Q: What does r2SCAN+rVV10 give for hexagonal SrP(10-10) with a cubic ZnGa2O4(110) overlayer?
A: The ideal work of separation is 1.97 J/m^2, the shortest film–substrate distance is 2.33 angstrom and the interface dipole potential step ΔV is 1.87 eV.

Task: estimate the r2SCAN+rVV10 result for wurtzite-stannite Cu2HgSiS4(010) with a monoclinic Ba2Bi2O5(100) overlayer.
Answer: ideal work of separation 0.646 J/m^2, shortest film–substrate distance 1.64 angstrom and interface dipole potential step ΔV -2.51 eV

Task: estimate the r2SCAN+rVV10 result for cubic AlP(100) with a tetragonal Cu2CdSnS4(001) overlayer.
Answer: ideal work of separation 1.78 J/m^2, shortest film–substrate distance 2.24 angstrom and interface dipole potential step ΔV -1.25 eV

Task: estimate the r2SCAN+rVV10 result for orthorhombic Mg2SiO4(100) with an orthorhombic PdGe(011) overlayer (remark: this method failed a lab check: work of separation).
Answer: ideal work of separation 0.812 J/m^2

Task: estimate the r2SCAN+rVV10 result for Pnnm RuAs2(001) on Fm-3m HfO2(111), fit 2.
Answer: ideal work of separation 0.951 J/m^2, shortest film–substrate distance 1.94 angstrom and interface dipole potential step ΔV 0.488 eV

Q: What does r2SCAN+rVV10 give for tetragonal SnO2(101) with a monoclinic ScAl3N4(010) [wurtzite (11-20)] overlayer?
A: The ideal work of separation is 2.28 J/m^2, the shortest film–substrate distance is 1.71 angstrom and the interface dipole potential step ΔV is -2.36 eV.

Task: estimate the r2SCAN+rVV10 result for cubic MgAl2O4(111) with a hexagonal close-packed Os(10-11) overlayer (remark: this method failed a lab check: work of separation).
Answer: ideal work of separation 2.58 J/m^2

Task: estimate the r2SCAN+rVV10 result for cubic La(111) with a hexagonal Mg(0001) overlayer, fit 3.
Answer: ideal work of separation 1.56 J/m^2, shortest film–substrate distance 3.32 angstrom and contact potential difference Φ(film) − Φ(substrate) 0.488 eV